{"formula": "gas-phase dissociation La(NH2)(NMe2)2⁻ → La(NH2)(NMe2)⁻ + NMe2", "xc": "ωB97M-V//ωB97X-D3(BJ)", "remark": "not checked against measurements", "reaction energy for dissociation at 0 K [eV]": 3.09}
{"formula": "gas-phase unimolecular decomposition of the BCl2(NC4H8) cation to the BCl2 cation and neutral NC4H8", "case": "ligand: pyrrolidino", "xc": "ωB97M-V//ωB97X-D3(BJ)", "remark": "not checked against measurements", "reaction energy for dissociation at 0 K [eV]": 3.85}
{"formula": "gas-phase dissociation Ni(OH)(iPr-amd)⁺ → Ni(iPr-amd) + OH⁺", "case": "iPr-amd: N,N'-diisopropylacetamidinato", "xc": "ωB97M-V//ωB97X-D3(BJ)", "remark": "not checked against measurements; a ground state's spin is unsure", "reaction energy for dissociation at 0 K [eV]": 9.54}
{"formula": "gas-phase dissociation WCl5(thf)⁻ → WCl5⁻ + THF", "case": "thf: tetrahydrofuran", "xc": "ωB97M-V//ωB97X-D3(BJ)", "remark": "not checked against measurements; far from the other functionals", "reaction energy for dissociation at 0 K [eV]": 0.81}